First-principles data

According to LC-ωPBE-D3(BJ)/SMD//B3LYP-D4 with no outer waters, [In(HO2)2(H2O)5]⁺(aq) + HO2⁻(aq) ⇌ [In(HO2)3(H2O)3](aq) + 2 H2O (ligand, in any protonation state: peroxide) (remark: the same calculation in ωB97M-V/SMD missed its lab check; the method's mean absolute error on like measurements is 8.8 log units) has a log10 of the association constant at 25 °C of 16.5.
At the LC-ωPBE-D3(BJ)/SMD//B3LYP-D4 with no outer waters level, the aqueous equilibrium [Fe(H2O)6]³⁺ + Br⁻ ⇌ [FeBr(H2O)5]²⁺ + H2O (remark: the same calculation in ωB97M-V/SMD missed its lab check; the method's mean absolute error on like measurements is 8.8 log units) shows a log10 of the association constant at 25 °C of 12.0.